Calculated properties

Q: What does transition-state theory on optB88-vdW//r2SCAN+rVV10 give for RuO4 adsorbed on a full inhibitor layer of benzotriazole (bound by benzotriazole + OH* → C6H4N3* + H2O; 2.1 per nm²), less one molecule per cell, on amorphous SiO2 with 4.1 OH/nm² (in-plane cell area 1.45 nm²) (remark: not checked against measurements; one patch of a glass that a learned potential made; the reference layer relaxed to a lower form; the slab has a lower form; with estimated vibrations)?
A: The Arrhenius E_a for molecular desorption at 250 °C is 0.46 eV, the log10 of the molecular desorption rate constant in s⁻¹ at 150 °C is 9.9, the log10 of the molecular desorption rate constant in s⁻¹ at 250 °C is 11.0 and the log10 of the molecular desorption rate constant in s⁻¹ at 350 °C is 11.7.

Q: What does transition-state theory on rev-vdW-DF2//r2SCAN+rVV10 give for MoO2Cl2 adsorbed on amorphous WO3 with 4.1 OH per nm² (a model of tungsten's native oxide) (1.46 nm² cell) (remark: not checked against measurements; one patch of a glass that a learned potential made)?
A: The Arrhenius E_a for molecular desorption at 250 °C is 0.43 eV, the log10 of the molecular desorption rate constant in s⁻¹ at 150 °C is 11.8 and the log10 of the molecular desorption rate constant in s⁻¹ at 250 °C is 12.8.

Q: What does transition-state theory on HSE06-D3(BJ)//r2SCAN+rVV10 give for Mo(CO)6 adsorbed on a full inhibitor layer of methanesulfonic acid (bound by MeSO3H + NH2* → CH3SO3* + NH3; 3.4 per nm²) on a-Si3N4 with an areal density of 4.3 per nm² for NH2 and 4.3 per nm² for NH (in-plane cell area 1.16 nm²) (remark: not checked against measurements; one patch of a glass that a learned potential made; the slab has a lower form; with estimated vibrations)?
A: The Arrhenius E_a for molecular desorption at 250 °C is 0.60 eV, the log10 of the molecular desorption rate constant in s⁻¹ at 150 °C is 9.3, the log10 of the molecular desorption rate constant in s⁻¹ at 250 °C is 10.7 and the log10 of the molecular desorption rate constant in s⁻¹ at 350 °C is 11.6.

Task: estimate the transition-state theory on r2SCAN+rVV10 result for (diisopropylamino)silane adsorbed on a full inhibitor layer of butanethiol (bound by BuSH → C4H9* + S* + ½ H2; 2.7 per nm²) on clean (110) surface of tungsten (in-plane cell area 1.48 nm²) (remark: not checked against measurements; the inhibitors move aside, over an unknown barrier; with estimated vibrations).
Answer: Arrhenius E_a for molecular desorption at 250 °C 1.42 eV, base-10 logarithm of the Arrhenius A factor for non-dissociative desorption in s⁻¹ at 250 °C 18.7, log10 of the molecular desorption rate constant in s⁻¹ at 150 °C 1.8, log10 of the molecular desorption rate constant in s⁻¹ at 250 °C 5.1 and log10 of the molecular desorption rate constant in s⁻¹ at 350 °C 7.3

Q: What does transition-state theory on optB88-vdW//r2SCAN+rVV10 give for bis(cyclopentadienyl)ruthenium adsorbed on a full inhibitor layer of ethanol (bound by EtOH → C2H5O* + ½ H2; 4.7 per nm²), less one molecule per cell, on clean (111) surface of copper (in-plane cell area 1.48 nm²) (remark: not checked against measurements; with estimated vibrations)?
A: The Arrhenius E_a for molecular desorption at 250 °C is 0.65 eV, the log10 of the molecular desorption rate constant in s⁻¹ at 150 °C is 8.6, the log10 of the molecular desorption rate constant in s⁻¹ at 250 °C is 10.1 and the log10 of the molecular desorption rate constant in s⁻¹ at 350 °C is 11.0.

Task: estimate the transition-state theory on rev-vdW-DF2//r2SCAN+rVV10 result for MoCl5 adsorbed on a full inhibitor layer of acetic acid (bound by AcOH + OH* → C2H3O2* + H2O; 6.7 per nm²), less one molecule per cell, on amorphous HfO2 with 6.7 OH/nm² (in-plane cell area 1.19 nm²) (remark: not checked against measurements; one patch of a glass that a learned potential made; with estimated vibrations).
Answer: Arrhenius E_a for molecular desorption at 400 °C 1.14 eV, log10 of the molecular desorption rate constant in s⁻¹ at 250 °C 8.0, log10 of the molecular desorption rate constant in s⁻¹ at 400 °C 10.5 and log10 of the molecular desorption rate constant in s⁻¹ at 550 °C 12.1

Q: What does transition-state theory on r2SCAN+rVV10 give for MoOF4 adsorbed on a full inhibitor layer of bis(dimethylamino)dimethylsilane (bound by SiMe2(NMe2)2 → SiC4H12N* + C2H6N*; 1.1 per nm²) on clean TiN (100) facet (in-plane cell area 1.78 nm²) (remark: not checked against measurements; its electronic state is in doubt; with estimated vibrations)?
A: The Arrhenius E_a for molecular desorption at 400 °C is 4.94 eV, the base-10 logarithm of the Arrhenius A factor for non-dissociative desorption in s⁻¹ at 400 °C is 18.4, the log10 of the molecular desorption rate constant in s⁻¹ at 250 °C is -29.2, the log10 of the molecular desorption rate constant in s⁻¹ at 400 °C is -18.6 and the log10 of the molecular desorption rate constant in s⁻¹ at 550 °C is -11.8.

Task: estimate the transition-state theory on rev-vdW-DF2//r2SCAN+rVV10 result for MoCl5 adsorbed on a full inhibitor layer of acetylacetone (enol) (bound by Hacac + OH* → C5H7O2* + H2O; 2.8 per nm²), less one molecule per cell, on wurtzite CoO(0001) with 5.7 bridging OH per nm² (a model of native cobalt oxide) (in-plane cell area 1.40 nm²) (remark: not checked against measurements; a surface atom is drawn up, over an unknown barrier; its electronic state is in doubt; this method nearly closes the oxide's gap; with estimated vibrations).
Answer: Arrhenius E_a for molecular desorption at 400 °C 3.98 eV, log10 of the molecular desorption rate constant in s⁻¹ at 250 °C -20.7, log10 of the molecular desorption rate constant in s⁻¹ at 400 °C -12.1 and log10 of the molecular desorption rate constant in s⁻¹ at 550 °C -6.7